First-principles data

trigonal TaW3S7Te (P3m1)
functional: HSE06+D3(BJ)
density of states within about 0.4 eV of the Fermi energy: 0.170 states/eV per atom

BaSr2CaMg4Co4Sn8 (I4/mmm)
functional: vdW-DF3-opt1
density of states within about 0.4 eV of the Fermi energy: 0.637 states/eV per atom